First-principles data

tetragonal zirconium(IV) silicate (ZrSiO4) (space group I-4m2, #119), (100) surface, 5.6 Å film by DFT-PBE => electron affinity 2.61 eV
hexagonal Nb2P3Ta (space group P-6m2, #187), neutral P monovacancy (next to 3 Nb and 3 Ta), 24-atom cell by vdW-DF-cx => density of states within about 0.4 eV of the Fermi level 0.406 states/eV per atom
orthorhombic In2O8PV (space group Amm2, #38) by GW (G₀W₀@PBE) => theoretical band gap 4.74 eV
orthorhombic ordered Ge0.25Si0.75 (space group Pmn21, #31), (100) surface, 3.9 Å film, hydrogen-capped by HSE06@PBE => electron affinity 2.61 eV